Formula  Symmetry  Method  Remark  E_onset (direct absorption, α = 1/μm) [eV]  Calculated absorption onset relative to the band gap [eV]  E_onset (direct absorption, α = 10/μm) [eV]  Direct optical absorption coefficient α at λ = 589 nm [per μm]  Limiting efficiency of a 0.5-micrometre-thick solar cell based on the direct absorption spectrum [%]
C5H7NO  #14  r2SCAN+rVV10 shifted to the HSE06 gap  -  4.41  0.04  4.56  0.00  0.0
CsAc(SeO4)2  #147  r2SCAN shifted to the HSE06 gap  -  6.75  0.77  7.15  0.00  0.0
AgMgPO4  #2  r2SCAN shifted to the HSE06 gap  -  4.89  1.30  6.19  0.00  0.0
C9H15N3O6S  #2  r2SCAN+rVV10 shifted to the HSE06 gap  -  3.24  0.02  3.39  0.00  2.6
Sc3VO6  R-3  r2SCAN+U shifted to the HSE06 gap  -  3.12  0.19  5.48  0.00  2.5
Cs2Tl3Cl5  #12  r2SCAN+rVV10 shifted to the HSE06 gap  -  3.77  0.04  4.64  0.00  0.3
CaMgTi2O6  #15  r2SCAN shifted to the HSE06 gap  -  5.79  0.00  5.92  0.00  0.0
LiAgMgBr4  #74  r2SCAN+rVV10 shifted to the HSE06 gap  -  4.19  0.06  5.36  0.00  0.0
NH4LuP2O7  #14  r2SCAN shifted to the HSE06 gap  -  7.75  0.79  8.86  0.00  0.0
Cr3(PO4)2  P21/c  r2SCAN+U shifted to the HSE06 gap  -  4.02  0.08  4.07  0.00  0.0
Pr3CCl5  #15  r2SCAN+rVV10 shifted to the HSE06 gap  4f levels left out  3.20  0.06  3.26  0.00  2.7
CsK2LaBr6  R3  r2SCAN+rVV10 shifted to the HSE06 gap  -  5.89  0.07  5.95  0.00  0.0
Nd2(C2O4)3·6H2O  P-1  r2SCAN+rVV10 shifted to the HSE06 gap  4f levels left out  5.48  0.56  6.28  0.00  0.0
C4H12AgCsN2O8S4  C2/c  r2SCAN+rVV10 shifted to the HSE06 gap  -  6.47  0.55  7.10  0.00  0.0
Fr2BaNb2O7  #12  r2SCAN shifted to the HSE06 gap  -  4.58  1.09  4.89  0.00  0.0
Cu2ZnF8  #124  r2SCAN shifted to the HSE06 gap  -  3.80  0.30  4.00  0.00  0.3
YNb2O5N  #1  r2SCAN shifted to the HSE06 gap  -  3.96  0.03  4.17  0.00  0.0
CsNbO(SO4)2  #62  r2SCAN shifted to the HSE06 gap  -  4.74  0.14  5.17  0.00  0.0
AgMoCl4  #15  r2SCAN+U+rVV10 shifted to the HSE06 gap  -  3.18  0.11  4.62  0.00  2.9
Fr2Cu2HfSe4  #21  r2SCAN+rVV10 shifted to the HSE06 gap  -  3.06  0.32  3.78  0.00  3.5
KNaCd2Br6  #146  r2SCAN+rVV10 shifted to the HSE06 gap  -  3.24  0.21  3.96  0.00  2.4
La2Cu2O2SeS  P4mm  r2SCAN shifted to the HSE06 gap  -  2.91  0.12  3.47  0.00  5.7
KNa2H3  #164  r2SCAN shifted to the HSE06 gap  -  4.59  0.05  5.03  0.00  0.0
RaNiF4  #36  r2SCAN+U shifted to the HSE06 gap  -  6.28  0.17  6.85  0.00  0.0